Simulation summary

| Crystal | Space group | Method | Net magnetic moment [μB/atom] |
|---|---|---|---|
| K2CaSnO4 | C2/m | HSE | 0.00 |
| Ca4Ni3FeO8 | R-3m | r2SCAN+U | 0.00 |
| SrCaMn2O6 | Pmn2_1 | HSE | 0.00 |
| Ca3NiP2 | Pnma | r2SCAN+rVV10 | 0.00 |
| CsOH | Cmc21 | r²SCAN | 0.00 |
| Al3TaW3N8 | Cmcm | r²SCAN | 0.00 |
| CuMg31Ti7TaN32 | P1 | r2SCANh | 0.00 |
| K2Sr8Te9 | P4/nmm | vdW-DF-cx | 0.00 |